Computed values

With transition-state theory on r2SCAN+rVV10, we obtain for the reaction O-[C2H6ClSi]* + MoO2Cl2 → O-MoOCl2(O[C2H6ClSi])* at a full inhibitor layer of dichlorodimethylsilane (bound by SiMe2Cl2 + H* → SiC2H6Cl* + HCl; 2.8 per nm²), less one molecule per cell, on amorphous SiO2 with 4.1 OH per nm² (1.45 nm² cell, gas at 10 Pa) (remark: not checked against measurements; an unconfirmed saddle; one patch of a glass that a learned potential made; the product can fall back, so it assumes a further step that takes 1 s; the slab has a lower form; with estimated vibrations) a log10 of the site-normalised net rate (s⁻¹) at 250 °C, parallel reactions not considered of -12.3, a log10 of the site-normalised net rate (s⁻¹) at 400 °C, parallel reactions not considered of -10.0 and a log10 of the site-normalised net rate (s⁻¹) at 550 °C, parallel reactions not considered of -10.5.